{"formula": "Ag₁₆HfTa₁₄MoO₄₈", "sg": "R3", "xc": "r2SCANh", "enthalpy of formation [eV per atom]": -2.22}
{"formula": "Co₃GeSi₅", "sg": "P3̄m1", "xc": "r²SCAN", "enthalpy of formation [eV per atom]": -0.32}
{"formula": "La₉Ta₂PoO₂₁", "sg": "P1", "xc": "r2SCANh", "enthalpy of formation [eV per atom]": -3.41}
{"formula": "Sc₃Zr₂N₄", "sg": "R3̄m", "xc": "r²SCAN", "enthalpy of formation [eV per atom]": -1.87}